Simulation summary

compound & space group & theory & ΔH_f [eV atom⁻¹] & expt. \\
\hline
monoclinic Li2LuYTe4 & P2/m & r2SCAN+rVV10 & -1.45 & - \\
NaHfTi2N4 & R3m & r2SCAN meta-GGA & -1.61 & - \\
orthorhombic gallium(III) selenide & - & r2SCAN+rVV10 & -0.68 & Ga2Se3 (phase not stated): formation enthalpy = -406 kJ/mol \\
orthorhombic Ba2Ti3TaAs4O2 & Pmmm & r2SCAN meta-GGA & -1.69 & - \\
monoclinic AlB3O6 (aluminum metaborate) & C2/m & r2SCAN+rVV10 & -2.71 & - \\
GeSeCl2 & Pna21 & HSE06 hybrid DFT & -0.77 & - \\
orthorhombic Al3SbTe3 & C2221 & r2SCAN+rVV10 & -0.44 & - \\
hexagonal SiPCl & P63 & r2SCAN meta-GGA & -0.68 & - \\
Nb3Ir2B4 & Immm & r2SCAN meta-GGA & -0.68 & - \\
Lu2YC & Immm & r2SCAN+D4 & -0.28 & - \\
Sr7BeMn16F48 & P31m & HSE06 hybrid DFT & -3.23 & - \\
orthorhombic Cu6PtO8 & Immm & r2SCAN meta-GGA & -0.65 & - \\
trigonal Nb14C6NTe7Se7 & P3 & r2SCAN+rVV10 & -0.80 & - \\
monoclinic TmMoO4Cl & C2/m & r2SCAN meta-GGA & -2.76 & - \\
orthorhombic SrCaTi2O6 & Pmc21 & r2SCAN meta-GGA & -3.44 & - \\
K3SrCaY3Mn4O16 & Cm & r2SCAN meta-GGA & -2.69 & - \\